Simulation summary

At the r²SCAN level, Rb$_{2}$NbO$_{3}$F (space group I4mm) shows a volume of 16.6 A^3/atom.